Calculated properties

Within r2SCAN, Ba2Pt4InSb3 in P-4m2 is found to have a volume-normalised absorption cross-section of a small spherical particle in water over 400–700 nm of 24 μm²/μm³ and a volume-normalised absorption cross-section of a small spherical particle in water over 700–1350 nm of 7.5 μm²/μm³.
Within r2SCAN, trigonal ordered Hf0.5Ti0.5As in P-3m1, #164 is found to have a K0 of 129 GPa.
orthorhombic Hf6RuZn5 in Cmmm, #65 was studied in r2SCAN, where its interband ε2 averaged over 800–2500 nm equals 39.
Within r2SCAN, tetragonal Sr2Pd4Ga3Bi in P-4m2, #115 is found to have a mean Sr Bader volume of 18.9 Å^3, a mean Pd Bader volume of 23.7 Å^3, a mean Ga Bader volume of 17.8 Å^3 and a mean Bi Bader volume of 26.7 Å^3.